[r²SCAN] theta-Al2O3(100) slab, 22.9 Å slab: electron affinity χ = 1.86 eV [measured: Al2O3 (amorphous): electron affinity 3 eV]